Calculated properties

BaLa₂TiN₄ in Cmcm by DFT (r2SCAN) (remark: has imaginary modes) -> maximum imaginary frequency in the phonon spectrum (given as negative) -57 cm^-1, phonon cut-off frequency ν_max 789 cm^-1, highest zone-center longitudinal optical phonon frequency 789 cm^-1
Ca₂BiO₄ in Pbam by DFT (r2SCAN) (remark: has imaginary modes) -> maximum imaginary frequency in the phonon spectrum (given as negative) -443 cm^-1